hexagonal AlPdLu (#189) was studied in GGA-PBE, where its mass density equals 8.84 g/cm3, its energy relative to competing phases equals 13 meV atom⁻¹, its cohesive energy (E_coh) equals 4.63 eV per atom and its N(E_F) equals 0.66 per eV per atom. Bi2NiTiO6 (Pc) was studied in r²SCAN, where its mass density equals 8.27 g/cm3, its energy relative to competing phases equals 23 meV atom⁻¹ and its cohesive energy (E_coh) equals 4.97 eV per atom. Within r²SCAN+U, Mn3O5 (C2/c) is found to have a mass density of 4.97 g/cm3, an energy relative to competing phases of 44 meV atom⁻¹ and a N(E_F) of 0.22 per eV per atom. Within r²SCAN, cubic SnNiMn (#216) is found to have a V/N of 17.1 Å3/atom. Within r²SCAN+rVV10, trigonal SnZr₂S₆ (#162) is found to have a magnetization M of 0.00 μ_B/atom. Within r²SCAN+rVV10, Ba5SnBr6 (C2/m) is found to have a ΔH_f of -2.02 eV per atom. Within r²SCAN+D4, (NS2F2)(AsF6) (P21/m) is found to have a mass density of 2.78 g/cm3 and an energy relative to competing phases of 82 meV atom⁻¹. NaMgH2 (P4/mmm) was studied in r²SCAN, where its mass density equals 1.48 g/cm3, its energy relative to competing phases equals 202 meV atom⁻¹, its cohesive energy (E_coh) equals 1.92 eV per atom and its N(E_F) equals 0.17 per eV per atom. orthorhombic Mg₇Gd (#63) was studied in GGA-PBE, where its magnetization M equals 0.00 μ_B/atom. monoclinic Ca₂SrCl₆ (#15) was studied in r²SCAN, where its calculated E_g (direct) equals 5.54 eV. Within r²SCAN, orthorhombic AlYC (#63) is found to have a modulus of rigidity of 74 GPa and an elastic modulus of 181 GPa. monoclinic Ni₂SiP₃ (#4) was studied in r²SCAN, where its mass density equals 4.82 g/cm3, its energy relative to competing phases equals 136 meV atom⁻¹, its cohesive energy (E_coh) equals 4.31 eV per atom and its N(E_F) equals 0.24 per eV per atom. KSbS2 (C2/c) was studied in GGA-PBE, where its V/N equals 31.2 Å3/atom. hexagonal caesium lead bromide (#186) was studied in HSEsol, where its ΔH_f equals -1.37 eV per atom. Within r²SCAN+rVV10, orthorhombic palladium disulfide (#61) is found to have a calculated monolayer E_g,dir − E_g of 0.44 eV, an isolated-layer ionization energy IE (work function if metallic) of 5.75 eV, a vacuum-level shift from one side of a freestanding layer to the other of 0.00 eV, a calculated band gap shift of the free-standing single layer relative to the bulk of 1.35 eV and a net magnetic moment per unit area of a freestanding monolayer of 0 μB per nm². Within GGA-PBE, orthorhombic InPtEu (#62) is found to have a mass density of 10.76 g/cm3, an energy relative to competing phases of -42 meV atom⁻¹, a cohesive energy (E_coh) of 4.13 eV per atom and a N(E_F) of 1.02 per eV per atom.